{"formula": "aqueous reaction Si(NH₂)₂F-NHSiH₃ + OH⁻ (Si–N scission, SiN_x cluster model)", "case": "4 further explicit waters, etchant at 1 mol/L, an alternative to the lowest path found, associative path", "xc": "LC-ωPBE-D3(BJ)/SMD//B3LYP-D4", "remark": "this method missed its lab check; ωB97M-V's Si-N barriers are far below those from measured etch rates", "largest free energy barrier at 25 °C measured from the reactants or any preceding minimum [kJ/mol]": 59.8}
{"formula": "amorphous InGaZnO4", "case": "Ga atom (neighbours O at 1.83, 1.85, 1.86 and 1.87 Å; nearest metal Zn at 2.88 Å; 3.97 Å from the defect) at interstitial H (charge +1; as a hydroxyl; nearest metals In at 2.6 Å, Ga at 2.7 Å, Zn at 2.7 Å, Zn at 2.8 Å and Ga at 3.0 Å)", "xc": "LAK on r²SCAN geometries", "remark": "such values missed their lab check; a learned potential made the glass", "gallium-71 quadrupolar coupling C_Q [MHz]": -11.7, "EFG tensor asymmetry": 0.51}